Calculated properties

| Compound | Space group | Case | Functional | Computed energy gap [eV] |
|---|---|---|---|---|
| trigonal SrY2S3 | P-3m1 | P3m1 configuration, 33% heteroatomic pairs | r2SCAN meta-GGA | 0.0 |
| monoclinic C2H8IN | C2/m | - | N12 | 4.5 |